Computed values

LAK on r2SCAN geometries gives an O atom (bonded to 1 In, 1 Ga and 1 Zn; 2.43 Å from the defect) at interstitial H (charge -1; as H on metal; nearest metals Zn at 1.6 Å, Zn at 1.7 Å, Ga at 2.3 Å, Zn at 2.9 Å and Zn at 3.0 Å) in In-Ga-Zn oxide (amorphous, 1:3:6 metal atomic ratio) (remark: such values missed their lab check; a learned potential made the glass; usually not the lowest form at this charge) a nuclear quadrupole coupling constant C_Q of ¹⁷O of 5.09 MHz.